- Tl2CO3 [C2/m], neutral Tl vacancy (4-fold site), 36-atom cell, from the pure elements: r2SCAN E_form 2.54 eV
- Ni5GaSe8 [I-4m2, no. 119], neutral nickel vacancy defect (6-fold site), 28-atom supercell, elemental reference states: LDA (remark: doubtful: it includes the strain energy of another functional's geometry) E_form 1.61 eV
- HfZrZn4 [F-43m], neutral Zn vacancy, 24-atom cell, from the pure elements: r2SCAN E_form 1.93 eV
- KBa2O6I [R-3, no. 148], neutral fluorine interstitial, 30-atom supercell, elemental reference states: HSE06 (remark: doubtful: it includes the strain energy of another functional's geometry) E_form -0.25 eV
- ScPdAg [Cmcm, no. 63], neutral silver vacancy defect, 36-atom supercell, elemental reference states: r2SCAN E_form 0.86 eV
- GeSi2C2Sn [P1, no. 1], neutral tin-on-germanium antisite, 24-atom supercell, elemental reference states: optB88-vdW (remark: doubtful: it includes the strain energy of another functional's geometry) E_form 1.99 eV
- Cd5HgSe4Te2 [P3m1, no. 156], neutral tellurium vacancy defect (next to 4 Cd), 36-atom supercell, elemental reference states: r2SCAN E_form 2.54 eV
- ordered Cd0.75Zn0.25S [Pm, no. 6], neutral cadmium vacancy defect (site 6 of 6), 32-atom supercell, elemental reference states: TM (remark: doubtful: it includes the strain energy of another functional's geometry) E_form 3.79 eV